First-principles data

[HSE06 on r²SCAN geometries] cubic TaKO₃ (space group No. 221), cubic perovskite structure, in shear on (110) along [1-10], other stresses relaxed (remark: past the first instability in r2SCAN; on a coarse k-mesh that may miss the band edges): bandgap at the r2SCAN peak stress = 2.49 eV
[r2SCAN meta-GGA] substitutional Li on the Ti site in amorphous Ti₄₂C₁₇N₄₁, mean over sites (remark: not checked against measurements; a learned potential made the glass; only 1 site gave a value; sites were chosen for an easy hop of the host's atom): solute–vacancy binding energy for an adjacent Ti vacancy (positive = attraction) = 0.40 eV, ΔQ relative to Ti self-diffusion (ΔEm − Eb, vacancy mechanism, Eb > 0 for attraction) = -1.26 eV